Cs<sub>2</sub>GaF<sub>5</sub> in P4/mmm by r²SCAN → electron band mass 0.56 m_0
lithium potassium sulfate in F-43m by vdW-DF2 → electron band mass 0.63 m_0
strontium orthoplumbate in P2<sub>1</sub>/m by PBEsol → electron band mass 0.48 m_0
GaAl<sub>2</sub>In<sub>2</sub>BAs<sub>6</sub> in Cm by HSE06 → electron band mass 0.11 m_0
Be<sub>2</sub>Si<sub>2</sub>PSb<sub>3</sub> in C2 by r²SCAN → electron band mass 0.38 m_0
SiCO<sub>4</sub> in C222<sub>1</sub> by TM → electron band mass 0.53 m_0
CaMg<sub>2</sub>NAs in P4/mmm by mTASK → electron band mass 0.15 m_0
K<sub>2</sub>PdO<sub>2</sub> in Cmc2<sub>1</sub> by HSE06 → electron band mass 1.76 m_0